Calculated properties

- ErKS₂ (space group R-3m): DFT-r2SCAN shear modulus of elasticity 32 GPa, Young's modulus (Y) 80 GPa
- C₁₁Sc₄Ti₉ (space group R-3m): DFT-r2SCAN shear modulus of elasticity 80 GPa, Young's modulus (Y) 206 GPa
- Hf₂N₃O₂Ta (space group Cmcm): DFT-r2SCAN shear modulus of elasticity 92 GPa, Young's modulus (Y) 242 GPa
- AlGaS₃ (space group R3m): r²SCAN+rVV10 shear modulus of elasticity 29 GPa, Young's modulus (Y) 73 GPa